V₂SnPt₂Se₁₀ [Cm, #8], nanosheet, 2 layers by rVV10 => electronic DOS in a window of about ±0.2 eV centered on the Fermi energy 0.419 states/eV per atom, DOS spin polarization near EF 53.90 %, largest atomic spin magnetic moment 1.279 Bohr magnetons
MnNiSe₃ [R3̄, #148], (101̄1) surface, 10.1 Å film by DFT-PBEsol => electronic DOS in a window of about ±0.2 eV centered on the Fermi energy 0.692 states/eV per atom, DOS spin polarization near EF -0.27 %, largest atomic spin magnetic moment 2.736 Bohr magnetons